First-principles data

Task: estimate the r2SCAN result for C on O's site in α-Al2O3 in R-3c (charge -2).
Answer: distance from C to Al (the 2 nearest Al) 1.82 Å, stretching force constant between C and Al (the 2 nearest Al) 18.5 eV/Å², distance from C to Al (the 3rd to 4th nearest Al) 1.88 Å and stretching force constant between C and Al (the 3rd to 4th nearest Al) 12.7 eV/Å²